adsorbed CHOH on Ru(0001) with preadsorbed CO at 9.8 per nm², A = 1.02 nm² by rev-vdW-DF2 -> net Bader charge on the adsorbate -0.20 e, work function change on adsorption -0.28 eV, highest harmonic wavenumber of the adsorbate 3442 cm-1
trisilylamine adsorbed on bare Mo(110), adsorbed as the whole molecule, 0.89 per square nanometre by r2SCAN+rVV10 (remark: partly dissociated, with a bond stretched by over 18%; at best metastable, as a reacted form is lower in r2SCAN+rVV10) -> net Bader charge on the adsorbate -1.52 e, work function change on adsorption -0.18 eV